Simulation summary

- NiAuFe [I4mm]: SCAN calculated electronic band gap 0.00 eV
- GaSc3Ca2Te8 [Pm], in the Ca2Al3GaTe8 lattice: HSE06 calculated electronic band gap 1.64 eV